{"formula": "Si3N4 on the polar faces of Al0.25Ga0.75N", "case": "Si atom (bonded to 3 N at 1.77 to 1.86 Å; 0.0 Å from the defect's centre; 5.2 Å into the amorphous Si3N4 from the interface at the N face (000-1) of Al0.25Ga0.75N) at a Si dangling bond (backed by three N) (charge -1; 5.2 Å into the amorphous Si3N4 from the interface at the N face (000-1) of Al0.25Ga0.75N) in a stack", "xc": "DFT-HSE06", "remark": "one small model of the interface", "q_Si (IAO, ground state) [e]": 0.68}